Calculated properties

According to r2SCAN+D3(BJ), InGa7Se6S2 (space group P3m1) (-2% uniaxial strain along [11-20]) has a frequency of the lowest Γ-point optical mode (negative values denote imaginary frequencies) of 11.72 cm⁻¹.